Computed values

With r2SCAN, we obtain for interstitial O atom in a TiN(001)/amorphous HfO₂/TiN(001) structure with 5.2 O/nm² added (1.5 Å from the outermost atomic plane of the electrode at interface 1, 8.6×10¹³ cm⁻²) (remark: one site in one model; includes another atom's leaving its site) a defect-to-electrode electron transfer (Bader charge analysis) of -1.51, a distance from the O atom to its nearest bonded neighbour, Ti of 1.87 Å and a Bader effective charge of the O atom (negative = electrons gained) of -1.14 e.
Calculations on the gas-phase dissociation GaMe(iPr) → Ga(iPr) + CH3 with PBE0-D3(BJ)//ωB97X-D3(BJ) (remark: not checked against measurements) yield a BDE at 0 K of 1.50 eV.
Calculations on a Ga atom (bonded to 5 O; 3.13 Å from the defect) at an O vacancy holding one H (charge -1; as H on metal; the missing O was bonded to 3 Ga; nearest metals Ga at 1.6 Å, Ga at 1.8 Å, Ga at 2.1 Å, Ga at 3.4 Å and Ga at 3.4 Å) in amorphous Ga-Zn oxide (Ga:Zn = 5:1) with HSE06 on r2SCAN geometries (remark: such values missed their lab check; a learned potential made the glass; metals trap two of the electrons, and in HSE06 such forms are almost never as stable as charge +1) yield a ⁷¹Ga QCC (C_Q) of 9.0 MHz.
Calculations on the reaction Mo(CH2CHCH2)Cp(CO)* → MoCp(CO)* + CH2CHCH2* on Mo(111) with harmonic transition-state theory on r2SCAN+rVV10//rev-vdW-DF2 (remark: the same calculation in rev-vdW-DF2 missed its lab check on barriers; further bonds break past the saddle) yield a 200 °C forward rate constant, log10(k/s⁻¹) of 9.2, a 300 °C forward rate constant, log10(k/s⁻¹) of 10.1, a 400 °C forward rate constant, log10(k/s⁻¹) of 10.7 and a base-10 logarithm of the per-site reverse rate constant in s⁻¹ at 300 °C and unit coverages of 6.6.
Calculations on the reaction O-SiH2(NEt2)* + N2O → O-SiH(NEt2)(OH)* + N2 (oxidant's insertion; following O-H* + SiH2(NEt2)2 → O-SiH2(NEt2)* + HNEt2; the grafted Si is bonded to one O of the surface) on α-cristobalite SiO2(101) with 4.9 single silanols per nm² (1.63 nm² cell) with transition-state theory on ωB97M-V//r2SCAN+rVV10 (remark: not checked against measurements) yield a lg(r/s⁻¹) per free surface site, gas → TS, 1 Torr, 100 °C of -23.2, a lg(r/s⁻¹) per free surface site, gas → TS, 1 Torr, 200 °C of -17.7, a lg(r/s⁻¹) per free surface site, gas → TS, 1 Torr, 300 °C of -14.1, a lg(r/s⁻¹) per free surface site, gas → TS, 1 Torr, 400 °C of -11.5, a log10 of the surface reaction rate constant in s⁻¹, starting from the adsorbed state, at 100 °C of -16.9 and a log10 of the surface reaction rate constant in s⁻¹, starting from the adsorbed state, at 200 °C of -10.7.
Calculations on nitrogen on a lattice site (N_Si) in silicon-I (total magnetization (μB): 0 for q = +1, 1 for q = 0) with r2SCAN yield a ΔQ in the one-dimensional configuration coordinate diagram (+1/0) of 4.64 amu^½ Å and a largest single-atom relaxation between charge states +1 and 0 of 0.58 Å.
With HSE06 ΔSCF on r2SCAN geometries, we obtain for a Ga atom (neighbours O at 1.79, 1.83 and 1.89 Å; H at 1.58 Å; nearest metal Zn at 2.90 Å; 1.58 Å from the defect) at interstitial H (charge -1; as H on metal; nearest metals Ga at 1.6 Å, Zn at 2.0 Å, Ga at 2.7 Å, Ga at 2.8 Å and Zn at 3.0 Å) in non-crystalline InGaZnO₄ formed by cooling at 3 kelvin per picosecond (remark: not checked against measurements; a learned potential made the glass; usually not the lowest form at this charge; without the cell's charged background, about 0.2 eV higher per unit of positive charge) a Ga 2p core-level binding energy shift relative to the Ga average in the defect-free film of -0.20 eV.
With RPBE-D3//r2SCAN+rVV10, we obtain for MoO₂Cl₂ on an unpassivated Si₀.₅Ge₀.₅(100) film surface, buckled dimers, primitive (2×2) reconstruction (coverage 0.82 per nm², reacted: split into MoO2Cl (on Ge and Si) and Cl (on Si), 1 Mo-Cl bond opened) (remark: the same calculation in r2SCAN+rVV10 missed its lab check; one random arrangement of the alloy; other products may be lower) an adsorption energy of the reacted state relative to the gas-phase molecule (negative if exothermic) of -2.55 eV.